the aqueous cleavage of the Ge-Ge bond of GeH2F-GeH3 (a cluster model of germanium) by water, 3 further explicit waters, in pure water, associative path; r2SCAN-D4/SMD//B3LYP-D4 (remark: this method missed its lab check; in ωB97M-V/SMD it lies below a neighboring minimum, so is no barrier from that side); free energy of TS1 with respect to the isolated reactants at 25 °C (Ge–O formation with 2 H transfers): 68.5 kJ/mol; TS3 free energy referenced to the free reactants (H transfer, 25 °C): 118.6 kJ/mol
Ge–H bond-breaking reaction between the OH⁻ anion and the Ge model cluster GeH(GeH$_3$)$_2$-H with water as solvent, 6 extra explicit H2O, [etchant] = 1 M, direct route, no adduct; ωB97M-V/SMD//B3LYP-D4 (remark: this method missed its lab check; no saddle was found, so a constrained structure stands in for it); free energy ΔG at 25 °C of the first activated complex, in which Ge-O forms as Ge-H breaks, taking the separated reactants as zero: 116.5 kJ/mol